DFT results

Calculations on hexagonal WC (space group P-6m2) with r2SCAN with spin–orbit coupling (remark: not checked against measurements) yield a squared Drude plasma energy (along a) of 7.87 eV² and a squared Drude plasma energy (along c) of 8.28 eV².
Calculations on Li5Ni3N3 (space group P-62m) with r2SCAN (remark: not checked against measurements) yield a squared Drude plasma energy (along a) of 1.51 eV² and a squared Drude plasma energy (along c) of 75.3 eV².
Calculations on L12 TaRh3 with PBEsol (remark: not checked against measurements) yield a squared Drude plasma energy of 31.5 eV².
With RPBE, we obtain for α-Ta (remark: not checked against measurements) a squared Drude plasma energy of 72.5 eV².